Calculated properties

With r2SCAN meta-GGA, we obtain for an isolated Au impurity in B2 nickel monoaluminide (remark: it replaces Ni) a heat of solution at saturation of 0.37 eV, a change of volume of 8.9 Å³ per solute atom and a strongest binding with a neighbouring vacancy of 0.10 eV.
With r2SCAN meta-GGA, we obtain for a dilute As solute in L10 CoPt in P4/mmm (remark: it replaces Co) a heat of solution at saturation of 0.94 eV and a change of volume of 6.1 Å³ per solute atom.
Calculations on an isolated Ag impurity in Sr3Al2Ge2 in #71 with r2SCAN meta-GGA (remark: it replaces Al) yield a heat of solution at saturation of 0.09 eV and a change of volume of 4.8 Å³ per solute atom.
With r2SCAN meta-GGA, we obtain for an isolated Zn impurity in CaAuIn2 in #63 (remark: it replaces In) a heat of solution at saturation of 0.17 eV and a change of volume of -6.8 Å³ per solute atom.
With r2SCAN+rVV10, we obtain for a dilute Si solute in In4As3Se in I-42m (remark: it replaces Se) a heat of solution at saturation of -1.17 eV and a change of volume of -21.1 Å³ per solute atom.
Calculations on an isolated La impurity in Cu3Sn in #194 with r2SCAN meta-GGA (remark: it replaces Sn) yield a heat of solution at saturation of 2.61 eV and a change of volume of 17.4 Å³ per solute atom.
Calculations on a dilute Pt solute in V5SiC2 in I4/mcm with r2SCAN meta-GGA (remark: it replaces Si) yield a heat of solution at saturation of 1.26 eV and a change of volume of 5.6 Å³ per solute atom.
Calculations on the dilute point defect B_{Si} in ordered NiGe0.75Si0.25 in #11 with r2SCAN meta-GGA yield a heat of solution at saturation of 1.00 eV and a change of volume of -5.8 Å³ per solute atom.
With r2SCAN meta-GGA, we obtain for an isolated Ti impurity in NbP (niobium phosphide) in #109 (remark: it replaces Nb) a heat of solution at saturation of 0.45 eV and a change of volume of -0.9 Å³ per solute atom.
With r2SCAN meta-GGA, we obtain for a dilute P solute in Ru5Si3 in Pbam (remark: it replaces Si) a heat of solution at saturation of -0.16 eV and a change of volume of -0.3 Å³ per solute atom.
With r2SCAN meta-GGA, we obtain for the dilute point defect O_{B} in MnB4 (manganese tetraboride) in #58 a heat of solution at saturation of 4.94 eV and a change of volume of 2.5 Å³ per solute atom.
Calculations on an isolated Si impurity in Ni20Ga3B6 in #225 with r2SCAN meta-GGA (remark: it replaces Ga) yield a heat of solution at saturation of 0.20 eV and a change of volume of -1.8 Å³ per solute atom.